Calculated properties

Task: estimate the r²SCAN result for Mn<sub>2</sub>O<sub>2</sub>Se (I4/mmm).
Answer: absorption of a small sphere in water (400 to 700 nm) 44 μm²/μm³ and absorption of a small sphere in water (700 to 1350 nm) 1.1 μm²/μm³